Task: estimate the HSE12s result for Ir4Cu3Al (I4/mmm, no. 139).
Answer: density of electronic states g(E) within roughly 0.2 eV on either side of the Fermi level 0.668 states/eV per atom

Task: estimate the MS-B86bl result for Pt4MgGa5 (Cm, no. 8) (+2% uniaxial strain along [001]).
Answer: density of electronic states g(E) within roughly 0.2 eV on either side of the Fermi level 0.258 states/eV per atom

Task: estimate the OFR2 result for V4ZnAlC2 (P-6m2, no. 187) (+2% uniaxial strain along [1-100]).
Answer: density of electronic states g(E) within roughly 0.2 eV on either side of the Fermi level 0.594 states/eV per atom

Q: What does vdW-DF2 give for Cu3Au-type Sc3In?
A: The density of electronic states g(E) within roughly 0.2 eV on either side of the Fermi level is 1.965 states/eV per atom, the mean magnitude of the group velocity on the Fermi surface is 1.576 10⁵ m/s, the Hill shear modulus is 28.69 GPa, the VRH Young's modulus is 73.92 GPa, the elastic stiffness c11 is 88.34 GPa and the elastic stiffness c12 is 43.09 GPa.

Task: estimate the SCAN result for Pt2AgNiSi4 (Pm, no. 6) (+1.5% biaxial strain in the (001) plane).
Answer: density of electronic states g(E) within roughly 0.2 eV on either side of the Fermi level 0.319 states/eV per atom

Q: What does DFT (LDA) give for ordered Ba0.5Sr0.5NiSn (Cm, no. 8)?
A: The density of electronic states g(E) within roughly 0.2 eV on either side of the Fermi level is 0.596 states/eV per atom.

Task: estimate the r²SCAN-L result for V5IrSi2 (P-4m2, no. 115).
Answer: density of electronic states g(E) within roughly 0.2 eV on either side of the Fermi level 0.663 states/eV per atom

Task: estimate the hybrid DFT (HSE06) result for La4TiPS2 (P2/m, no. 10).
Answer: density of electronic states g(E) within roughly 0.2 eV on either side of the Fermi level 0.461 states/eV per atom, spin polarization around the Fermi energy 7.02 % and max. atomic spin moment m_s 2.239 Bohr magnetons

Task: estimate the DFT (r2SCAN) result for Ir3AgCu2 (P3m1, no. 156) (+1% biaxial strain in the (10-10) plane, other dimensions held).
Answer: density of electronic states g(E) within roughly 0.2 eV on either side of the Fermi level 0.809 states/eV per atom, strain energy E_s 4.262 meV/atom and mean in-plane stress (negative in compression) 4.959 GPa

Q: What does DFT (r2SCAN) give for ordered Hf0.125Zr0.875 (Immm, no. 71) (+1.2% biaxial strain in the (100) plane)?
A: The density of electronic states g(E) within roughly 0.2 eV on either side of the Fermi level is 0.978 states/eV per atom, the strain energy E_s is 4.302 meV/atom and the mean in-plane stress (negative in compression) is 2.526 GPa.

Q: What does DFT (LDA) give for CoNiInSb (Pmma, no. 51) (+3% biaxial strain in the (100) plane)?
A: The density of electronic states g(E) within roughly 0.2 eV on either side of the Fermi level is 0.729 states/eV per atom, the spin polarization around the Fermi energy is -34.05 %, the max. atomic spin moment m_s is 0.716 Bohr magnetons, the strain energy E_s is 8.082 meV/atom and the mean in-plane stress (negative in compression) is 3.571 GPa.

Q: What does DFT (PBEsol) give for Nb5Ag2 (I4/mmm, no. 139) (-1.2% biaxial strain in the (110) plane)?
A: The density of electronic states g(E) within roughly 0.2 eV on either side of the Fermi level is 0.847 states/eV per atom, the strain energy E_s is 4.384 meV/atom and the mean in-plane stress (negative in compression) is -3.196 GPa.

Q: What does DFT (LDA) give for HgSiSe (P3m1)?
A: The density of electronic states g(E) within roughly 0.2 eV on either side of the Fermi level is 0.290 states/eV per atom and the mean magnitude of the group velocity on the Fermi surface is 8.154 10⁵ m/s.

Q: What does optB86b-vdW+SOC give for FeCu2Ga (Fm-3m) (at 6 GPa)?
A: The density of electronic states g(E) within roughly 0.2 eV on either side of the Fermi level is 1.091 states/eV per atom, the max. atomic spin moment m_s is 2.575 Bohr magnetons and the magnitude of the largest atomic orbital magnetic moment is 0.112 Bohr magnetons.

Task: estimate the r²SCAN+rVV10 result for Ti2Ir (I4/mcm, no. 140).
Answer: density of electronic states g(E) within roughly 0.2 eV on either side of the Fermi level 1.082 states/eV per atom

Q: What does DFT (r2SCAN) give for GdPt3Ge (P4mm, no. 99) (on the lattice of ScPt3Ge)?
A: The density of electronic states g(E) within roughly 0.2 eV on either side of the Fermi level is 0.403 states/eV per atom, the spin polarization around the Fermi energy is -4.74 %, the Hill shear modulus is 66.46 GPa, the VRH Young's modulus is 173.6 GPa, the elastic stiffness c11 is 242.1 GPa and the elastic stiffness c12 is 142.6 GPa.

Task: estimate the DFT (r2SCAN) result for inverse Heusler Fe2CoGe (-1% biaxial strain in the (110) plane).
Answer: density of electronic states g(E) within roughly 0.2 eV on either side of the Fermi level 0.653 states/eV per atom, mean magnitude of the group velocity on the Fermi surface 3.685 10⁵ m/s, spin polarization around the Fermi energy -37.36 %, max. atomic spin moment m_s 2.810 Bohr magnetons, strain energy E_s 3.010 meV/atom and mean in-plane stress (negative in compression) -3.862 GPa

Q: What does DFT (r2SCAN) give for Mn8Ga (I4/mmm, no. 139) (remark: doubtful: a missing or small moment may come from starting with too little spin, or none)?
A: The density of electronic states g(E) within roughly 0.2 eV on either side of the Fermi level is 1.009 states/eV per atom.

Task: estimate the hybrid DFT (HSE06) result for Ta3Hf2W3 (Immm, no. 71) (on the lattice of Ta3Nb2W3).
Answer: density of electronic states g(E) within roughly 0.2 eV on either side of the Fermi level 0.739 states/eV per atom

Q: What does DFT (r2SCAN) give for Cu3Au-type HfPt3?
A: The density of electronic states g(E) within roughly 0.2 eV on either side of the Fermi level is 0.058 states/eV per atom, the Hill shear modulus is 121.9 GPa, the VRH Young's modulus is 315.6 GPa, the elastic stiffness c11 is 388.3 GPa, the elastic stiffness c12 is 189.1 GPa and the elastic stiffness c44 is 139.6 GPa.

Q: What does DFT (r2SCAN) give for Ir7Sn (Fm-3m, no. 225) (+2.4% uniaxial strain along [110])?
A: The density of electronic states g(E) within roughly 0.2 eV on either side of the Fermi level is 0.762 states/eV per atom, the strain energy E_s is 11.24 meV/atom and the applied uniaxial stress (σ > 0 for tension) is 9.891 GPa.

Q: What does PBEsol+SOC give for Sc2MnAgC (P4/mmm, no. 123) (remark: not the ground state)?
A: The density of electronic states g(E) within roughly 0.2 eV on either side of the Fermi level is 0.942 states/eV per atom, the max. atomic spin moment m_s is 1.576 Bohr magnetons and the magnitude of the largest atomic orbital magnetic moment is 0.022 Bohr magnetons.

Task: estimate the AM05 result for In4Sb3Se (Pmm2) (on the lattice of Sc4Sb3Se).
Answer: density of electronic states g(E) within roughly 0.2 eV on either side of the Fermi level 0.381 states/eV per atom

Q: What does optPBE-vdW give for Re3Fe (P63/mmc, no. 194) (on the lattice of Mn3Fe)?
A: The density of electronic states g(E) within roughly 0.2 eV on either side of the Fermi level is 0.745 states/eV per atom.